Calculated properties

Formula & Symmetry & System & Functional & Remark & Result \\
\hline
hexagonal Ga4YBa (0001) surface & No. 191 & - & GGA-PBE & - & surface energy 0.77 J/m2 \\
orthorhombic calcium gallate & No. 63 & - & HSE06 hybrid DFT & - & calculated band gap 4.36 eV \\
tetragonal Rh3Te & No. 139 & - & r2SCAN meta-GGA & the magnetic order is undecided & largest atomic moment 0.61 μB; magnetisation 0.11 T; size of the spin polarisation at Fermi level 25 %; lead of parallel spins over the best other order -1 meV per magnetic atom \\
HgCd2F6 & Immm & - & r2SCAN+rVV10 & - & mean electron mass 0.40 m_e \\
cubic Cu2Ba (111) surface & No. 227 & - & GGA-PBE & perhaps lowered by a distortion & surface energy 0.21 J/m2 \\
cation-first junction between Cd4S3Te and underlying Ga3InAs3Sb held at −1.5% strain & - & - & VASP (LAK) & positive if it keeps its carrier in the second material & valence band offset 1.37 eV; conduction band offset -0.579 eV \\
orthorhombic YCaSi2 & No. 31 & - & r2SCAN meta-GGA & - & energy of formation -0.72 eV/atom \\
rhombohedral Co3Se8 & No. 148 & - & r2SCAN meta-GGA & - & energy of formation -0.26 eV/atom \\
orthorhombic HfNF & No. 59 & - & r2SCAN meta-GGA & - & energy of formation -2.77 eV/atom \\
monoclinic CaTlI3 & No. 12 & - & r2SCAN meta-GGA & - & volume 45.4 Å³/atom \\
rhombohedral YSrS2 & No. 166 & - & r2SCAN meta-GGA & - & density 4.20 g/cm³; energy above competing phases 29 meV/atom; cohesive energy 5.29 eV/atom; states at Fermi level 0.35 per eV per atom \\
SrZnH4 & I41/a & - & HSE06 hybrid DFT & - & calculated least direct gap 4.22 eV \\
tetragonal ThGaTe & No. 129 & - & r2SCAN+rVV10 & - & volume 27.2 Å³/atom \\
cubic Cd2B3O6 & No. 217 & ion: Cu, by: interstitial, directions: 1 & r2SCAN (on a learned potential's structures, which DFT didn't relax again where its forces were small, with any size correction from that potential's own relaxations) & - & migration barrier for interstitial Cu 1.46 eV \\
alpha-uranium trioxide & No. 164 & ion: O, by: vacancy & the learned potential PET-OMat (on structures that it relaxed and DFT didn't) & - & migration barrier for O by vacancies, by a learned potential 0.01 eV \\
slab of Ge(111) (surface site fractions ⅔ Sb and ⅓ P, lattice strain +0.7%) & - & - & VASP (PBE) & - & grafting energy -0.180 eV per site \\
rhombohedral scandium aluminate & No. 148 & - & r2SCAN+rVV10 & - & energy of formation -3.59 eV/atom \\
hexagonal ordered NiSn0.25Ge0.75 & No. 187 & - & r2SCAN meta-GGA & - & net moment 0.00 μB/atom \\
L12 Ir3Ta & No. 221 & - & GGA-PBE & - & net moment 0.00 μB/atom \\
monoclinic Ni2YTb2 & No. 12 & - & r2SCAN meta-GGA & - & volume 22.5 Å³/atom \\
YNbN2 & P63/mmc & - & GGA-PBE & - & net moment 0.00 μB/atom \\
trigonal sodium hexafluoroplumbate & No. 162 & - & r2SCAN+rVV10 & - & mean electron mass 0.99 m_e \\
monoclinic Ga2BaSiTe6 & No. 5 & ISPIN = 1 & r2SCAN+rVV10 & - & energy of formation -0.64 eV/atom \\
anion-first junction between AlIn3P2As2 and underlying AlGa3As2Sb2 held at −0.5% strain & - & - & GGA-PBEsol & - & size of the barrier's strain 0.269 % \\
hexagonal In3Ag2CuY3 & No. 189 & - & GGA-PBEsol & - & net moment 0.00 μB/atom \\
ZB indium phosphide & - & - & r2SCAN+rVV10 & - & net moment 0.00 μB/atom \\
tetragonal Pb2Ni2HfSc (001) surface & No. 115 & - & RPBE & - & adsorption energy of C by RPBE 2.54 eV \\
zinc-doped AlSb with a dopant concentration of 10^18.6 cm⁻³, annealed at 450 °C after growth at 900 °C, an anion share of 1 and a hydrogen partial pressure of 10^−1 bar & - & - & VASP (PBEsol with hybrid band edges) & - & log10 of the holes per cm³ 18.57; log10 of the solubility per cm³ 20.31; supersaturation -0.763 eV \\
rosiaite (lead metaantimonate) & - & - & HSE06+D3 & - & calculated least direct gap 3.80 eV; density 7.04 g/cm³; energy above competing phases -74 meV/atom \\
tetragonal ThZn2Ge4O12 & No. 125 & - & HSE06 hybrid DFT & - & energy of formation -2.04 eV/atom \\
tetragonal ordered Cs0.5Li0.5Br & No. 129 & - & r2SCAN+rVV10 & - & volume 32.3 Å³/atom \\
Rh2AlSi & P4/mmm & - & r2SCAN meta-GGA & - & density 8.27 g/cm³; energy above competing phases 125 meV/atom; cohesive energy 5.67 eV/atom; states at Fermi level 0.31 per eV per atom \\